{"compound": "tetragonal MnNb2Pt9", "space_group": "P4/mmm, no. 123", "method": "r2SCAN meta-GGA", "remark": "doubtful: it includes the strain energy of another functional's geometry", "formation energy [eV/atom]": -0.65}
{"compound": "monoclinic Au3MoNi", "space_group": "C2/c, no. 15", "method": "r2SCAN meta-GGA", "formation energy [eV/atom]": 0.26}
{"compound": "orthorhombic F7GaRbSc", "space_group": "Imma, no. 74", "method": "GGA-PBEsol", "formation energy [eV/atom]": -3.21}
{"compound": "tetragonal AgAu3In5", "space_group": "I-4m2, no. 119", "method": "WC", "remark": "doubtful: it includes the strain energy of another functional's geometry", "formation energy [eV/atom]": -0.21}
{"compound": "rhombohedral CuF6Y", "space_group": "R-3m, no. 166", "method": "GGA-PBEsol", "formation energy [eV/atom]": -2.58}
{"compound": "LaAuSi", "space_group": "P63mc", "method": "DFT-LDA", "remark": "doubtful: it includes the strain energy of another functional's geometry", "formation energy [eV/atom]": -0.88}
{"compound": "Co3Ag3Sn2", "space_group": "P-4m2", "method": "GGA-PBEsol", "formation energy [eV/atom]": 0.17}
{"compound": "rhombohedral B2GaLuO6", "space_group": "R-3, no. 148", "method": "HSE06 hybrid DFT", "remark": "doubtful: it includes the strain energy of another functional's geometry", "formation energy [eV/atom]": -2.75}
{"compound": "monoclinic Au2CdTe2", "space_group": "P2_1/m, no. 11", "method": "r2SCAN meta-GGA", "formation energy [eV/atom]": -0.07}
{"compound": "monoclinic Fe6PdPt", "space_group": "Cm, no. 8", "method": "GGA-PBEsol", "formation energy [eV/atom]": 0.04}
{"compound": "rhombohedral Lu2STe", "space_group": "R3m, no. 160", "method": "HSE06 hybrid DFT", "formation energy [eV/atom]": -1.70}
{"compound": "monoclinic Ge2LiP3", "space_group": "Cc, no. 9", "method": "HSE06 hybrid DFT", "remark": "doubtful: it includes the strain energy of another functional's geometry", "formation energy [eV/atom]": -0.21}
{"compound": "La2Sc3GaN6", "space_group": "Pm", "method": "r2SCAN meta-GGA", "formation energy [eV/atom]": -1.47}
{"compound": "LiTiRhSn", "space_group": "F-43m", "method": "DFT-LDA", "formation energy [eV/atom]": -0.73}
{"compound": "tetragonal CdHg2MgSe4", "space_group": "I-42m, no. 121", "method": "r2SCAN meta-GGA", "formation energy [eV/atom]": -0.67}
{"compound": "orthorhombic HfZr7", "space_group": "Immm, no. 71", "method": "GGA-PBEsol", "formation energy [eV/atom]": 0.01}